Simulation summary

crystal, space group, system, functional, remark, result
gaseous Os(OH)3⁻, -, "singlet, anion of: trihydroxoosmium", PBE0-D3(BJ)//ωB97X-D3(BJ), a ground state's spin is unsure, electronic energy of the triplet relative to the singlet 0.18 eV; electronic energy of the quintet relative to the singlet 0.39 eV
single F-for-O substitution in amorphous-phase InGaZnO4, -, "charge -1, as a fluoride ion, with two electrons trapped near it, with F bonded to Ga at 2.21 Å, In at 2.22 Å, Zn at 2.29 Å", r2SCAN, a learned potential made the glass; in a larger cell the conduction band may take its electrons; a lower form of another sort isn't counted, "highest harmonic wavenumber of the defect's atoms, with the host held 312 cm-1; Bader charge of that F -0.82 e"
CH3I adsorbed on Al-terminated Al3Ti(110), -, -, rev-vdW-DF2, this method missed its lab check, "adsorption energy (negative if bound) -0.44 eV; formation energy (against CH4(g), HI(g) and H2(g)) 0.22 eV"
LaRe2Si2, Imma, "r2SCAN structure, axes a < b < c", LAK, -, ballistic conductance per area (across the (001) plane) 0.0928 ×10¹⁵ S/m²; ballistic conductance per area (across the (100) plane) 0.296 ×10¹⁵ S/m²; ballistic conductance per area (across the (010) plane) 0.242 ×10¹⁵ S/m²; ballistic conductance per area (across the (110) plane) 0.273 ×10¹⁵ S/m²; ballistic conductance per area (across the (101) plane) 0.293 ×10¹⁵ S/m²; ballistic conductance per area (across the (011) plane) 0.238 ×10¹⁵ S/m²
amorphous HfO2 surface with an OH density of 6.7 nm⁻², -, "tricarbonyl(trimethylenemethane)ruthenium adsorbed on a full inhibitor layer of acetic acid (bound by AcOH + OH* → C2H3O2* + H2O; 6.7 per nm²), less one molecule per cell,, 1.19 nm² cell", optB88-vdW//r²SCAN+rVV10, not checked against measurements; one patch of a glass that a learned potential made, molecular adsorption energy (negative if bound) -0.69 eV
gas-phase ligand exchange Ni(CH2CHCH2)Cp + SiH2Cl2 → NiCpCl + SiH2ClCH2CHCH2, -, -, r²SCAN-D4//ωB97X-D3(BJ), not checked against measurements, "activation enthalpy at 298 K (from separated reactants, triplet path) 104.4 kJ/mol"
amorphous In-Ga-Zn oxide (In:Ga:Zn = 1:1:2), -, "O atom (bonded to 4 Zn; 3.22 Å from the defect) at interstitial H (charge +1; as a hydroxyl; nearest metals Zn at 2.2 Å, Zn at 2.5 Å, Zn at 2.5 Å, In at 2.7 Å and Zn at 3.1 Å)", r2SCAN, "not checked against measurements; a learned potential made the glass; without the cell's charged background, about 0.2 eV higher per unit of positive charge; with the core hole its sign may differ", initial-state O 1s binding-energy shift (relative to its element's mean in the defect-free film) -0.05 eV; initial-state O 1s binding-energy shift (relative to the same atom without the defect) 0.13 eV
the aqueous cleavage of the Si-Cl bond of Si(OSiH3)(OH)2-Cl (a cluster model of SiO2 with leftover Cl) by HF, -, "3 further explicit waters, etchant at 1 mol/L, an alternative to the lowest path found, direct path with no adduct", r²SCAN-D4/SMD//B3LYP-D4, this method missed its lab check, Gibbs energy barrier at 25 °C (largest rise from the reactants or any minimum reached first) 42.4 kJ/mol
Al, Fm-3m, "free-standing 0.42 nm thick (110) film, 3 atomic layers, 300 K, current along [1-10]", r2SCAN, not checked against measurements, ballistic conductance per width 9.03 G₀/nm; ballistic conductance per cross-sectional area 1.65 ×10¹⁵ S/m²; ratio to the bulk's ballistic conductance per area 1.20; ratio to the bulk's conductivity (at the same constant relaxation time) 1.04
the gas-phase dissociation SiEt(NMe2)⁺ → Si(NMe2) + C2H5⁺, -, -, ωB97M-V//ωB97X-D3(BJ), not checked against measurements, dissociation energy at 0 K 3.44 eV
the gas-phase silylation Nb(CH3)3Cl2 + Si2H6 → Nb(SiH3)(CH3)3Cl + SiH3Cl, -, -, ωB97M-V//ωB97X-D3(BJ), not checked against measurements, reaction enthalpy at 298 K 59.8 kJ/mol; Gibbs energy of reaction at 100 °C and 1 bar 59.8 kJ/mol; Gibbs energy of reaction at 200 °C and 1 bar 58.9 kJ/mol; Gibbs energy of reaction at 300 °C and 1 bar 57.9 kJ/mol; Gibbs energy of reaction at 400 °C and 1 bar 56.7 kJ/mol
second transition state in the aqueous cleavage of the Si-C bond of Si(OH)3-CH2SiH3 (a cluster model of SiC or SiCO) by OH⁻, -, "2 further explicit waters, etchant at 1 mol/L, associative path; at this point: Si-C breaks and H transfer", ωB97M-V/SMD//B3LYP-D4, -, Si-C Wiberg bond order (bond to the leaving group) 0.17; intrinsic atomic orbital charge on the central Si 1.89 e; intrinsic atomic orbital charge on the leaving C -1.25 e